First-principles data

crystal	space group	system	functional	remark	result
MgMn2O4	I41/a	-	vdW-DF	not the ground state	largest local magnetic moment (spin contribution) 3.664 μ_B
Janus PtSSe	P3m1	sheet, 3 layers	r2SCAN meta-GGA	doubtful	electron affinity (EA) 5.8 eV
cesium dichloroiodide(11$\bar{2}$0)	R$\bar{3}$m, No. 166	15.0 Å film	MACE-MPA-0 (machine-learned potential)	-	γ$_{surf}$ 0.1 J/m^2
TaVN$_2$(100)	Imm2, No. 44	4.3 Å film	r2SCAN+rVV10	-	workfunction 4.1 eV
PbSnSSe	R3m, No. 160	-	DFT (PBEsol)	-	theoretical energy separation between the highest filled and lowest empty states 0.042 eV
Pb$_2$SnSe$_3$(11$\bar{2}$0)	P$\bar{3}$m1, No. 164	6.4 Å film	r2SCAN meta-GGA	-	γ$_{surf}$ 0.5 J/m^2
NaLiTa$_2$O$_6$	R3, No. 146	Mg on the Li site, 1 in 4	mBJ	doubtful	net spin magnetization integrated over the cell 0.333 μ_B; largest local magnetic moment (spin contribution) 0.089 μ_B
w-boron nitride(11$\bar{2}$0)	-	3.8 Å film	DFT-LDA	-	valence band maximum below the vacuum level 6.5 eV
Pb$_3$S$_2$Se(11$\bar{2}$0)	P$\bar{3}$m1, No. 164	4.2 Å film	LAK	-	valence band maximum below the vacuum level 4.9 eV
Mg$_2$ZnO$_3$(100)	C2/m, No. 12	6.4 Å film	PBE+D3(BJ)	-	electron affinity (EA) 3.0 eV
NaLiAl$_2$S$_4$	P3m1, No. 156	-	DFT (PBE)	-	E$_{form}$ -1.1 eV atom⁻¹
H$_4$FeO$_2$Cl$_2$	C2/m, No. 12	neutral Cl monovacancy, 36-atom cell	DFT (PBE)	-	largest displacement magnitude among host-lattice atoms 1.129 Å